Computed values

- ruthenium aluminide (Pm$\bar{3}$m, No. 221), germanium atoms randomly occupying aluminum lattice sites, 25.0 per 100 lattice sites, or 50% of the Al sites, atoms at rest, averaged over directions: PBEsol + Kubo-Greenwood (remark: the extrapolation to zero broadening is over 20% unsure) residual electrical resistivity 8.2 μΩ·cm, residual electrical resistivity normalized by defect concentration 0.33 μΩ cm per % of sites